Simulation summary

According to r2SCAN, LaLuO2 [R-3m] has a ΔHf of -3.13 eV per atom.
At the r²SCAN+rVV10+SOC level, the (111) vacancy-ordered double perovskite cesium hafnium bromide surface [Fm-3m] (film 18.7 angstroms in thickness) shows a CBM depth below vacuum of 2.87 eV.
At the r²SCAN+SOC level, the (10-10) Al3AuLa3Si2 surface [P-62m] (film 12.5 angstroms in thickness) shows a theoretical electronic band gap of 0.00 eV.
According to LDA, Ge3SbTe4Y8 [R-3m] has an electronic density of states near the Fermi level (within about 0.4 eV) of 0.229 states/eV per atom.
According to WC, Fe2O6SrZr [Pmn21] (remark: not the ground state; doubtful: it includes the strain energy of another functional's geometry) has a ΔHf of -2.39 eV per atom.
At the LDA level, the (110) Al5CoNi2Ru2 surface [P4mm] (film 6.2 angstroms in thickness) shows an electron work function of 4.94 eV.
At the SevenNet-l3i5 (machine-learned potential) level, Co2Mo [Cmcm] shows a G_VRH of 60.55 GPa, a Young's modulus (Voigt–Reuss–Hill average) of 168.7 GPa, a νH of 0.393, a polycrystalline longitudinal sound velocity of 5.956 km s⁻¹, a S-wave velocity of the polycrystalline material of 2.503 km s⁻¹ and a Debye temperature (elastic) of 365.6 K.
At the PET-OMAD-S (machine-learned potential) level, AsPScTi3 [Amm2] shows a ΔHf of -1.06 eV per atom.
At the r2SCAN level, Co3Cu [Pmmn] shows an electronic density of states near the Fermi level (within about 0.4 eV) of 0.690 states/eV per atom, a spin polarization ratio near the Fermi energy of -60.43 %, a G_VRH of 84.67 GPa, a Young's modulus (Voigt–Reuss–Hill average) of 222.9 GPa, a largest local spin magnetic moment μ_spin of 1.945 μB and a νH of 0.316.
At the r2SCAN level, the (10-10) surface of Cs2ScCoBr6 [P-3m1] (19.7 Å film) shows a CBM depth below vacuum of 2.40 eV.
According to r²SCAN+SOC, the (110) Pd2TaZn surface [P4/mmm] (film 6.0 angstroms in thickness) (remark: doubtful: it includes the strain energy of another functional's geometry) has a surface formation energy of 2.02 J m-2.
At the OFR2 level, Au4Pt [I4/m] shows an electronic density of states near the Fermi level (within about 0.4 eV) of 0.354 states/eV per atom.
According to HSE06, a Cu atom occupying a Ni lattice site (Cu(Ni)) in H6K2NiPd [P-3m1] (1/6 substitution) has an energy of substitution of 1.36 eV.
At the LDA level, the neutral Cu vacancy (V(Cu)) in Ba2CuGeSi2 [Fmmm] (simulation box of 24 atoms) shows an electronic density of states near the Fermi level (within about 0.4 eV) of 0.428 states/eV per atom.
According to HSE06, the (100) Ga2TiZr2 surface [P4/mbm] (film 7.0 angstroms in thickness) (remark: doubtful: it includes the strain energy of another functional's geometry) has a surface formation energy of 2.18 J m-2.
At the BEEF-vdW level, a Mn atom occupying a Cu lattice site (Mn(Cu)) in Cu2FeSnS4 (CFTS) [I-42m] (1/8 substitution) (remark: not the ground state) shows a net μ_spin per cell of 20 μB and a largest local spin magnetic moment μ_spin of 4.228 μB.